PBEsol on r²SCAN geometries run on cubic RuTi [Pm3̄m], Cr impurity, chemical-potential range limited by precipitation of the pure elements or by vacancies forming spontaneously, without other compounds as competing phases (remark: the same calculation in r2SCAN missed its lab check; this route is in doubt) finished: equilibrium activation energy Q for diffusion via Ru vacancies in the Ru-rich limit, measured from its lowest-energy site = 7.43 eV, equilibrium activation energy for diffusion by the Ti vacancy mechanism, relative to its most stable site (Ru-rich limit) = 4.83 eV, equilibrium activation energy for diffusion by the Ru vacancy mechanism, relative to its most stable site (Ti-rich limit) = 5.45 eV, equilibrium activation energy Q for diffusion via Ti vacancies in the Ti-rich limit, measured from its lowest-energy site = 8.88 eV
RPBE on r²SCAN geometries run on tetragonal Ru₂Al₃ [I4/mmm], Mo impurity, chemical-potential range limited by precipitation of the pure elements or by vacancies forming spontaneously, without other compounds as competing phases (remark: the same calculation in r2SCAN missed its lab check; this route is in doubt) finished: equilibrium activation energy Q for diffusion via Ru vacancies in the Ru-rich limit, measured from its lowest-energy site = 6.88 eV, equilibrium activation energy for diffusion by the Ru vacancy mechanism, relative to its most stable site (Al-rich limit) = 3.36 eV
r2SCAN run on cubic ruthenium aluminide [Pm3̄m], Sc impurity, chemical-potential range limited by precipitation of the pure elements or by vacancies forming spontaneously, without other compounds as competing phases (remark: this method missed its lab check; this route is in doubt) finished: equilibrium activation energy Q for diffusion via Ru vacancies in the Ru-rich limit, measured from its lowest-energy site = 5.12 eV, equilibrium activation energy for diffusion by the Al vacancy mechanism, relative to its most stable site (Ru-rich limit) = 5.68 eV, equilibrium activation energy for diffusion by the Ru vacancy mechanism, relative to its most stable site (Al-rich limit) = 2.39 eV, equilibrium activation energy Q for diffusion via Al vacancies in the Al-rich limit, measured from its lowest-energy site = 8.64 eV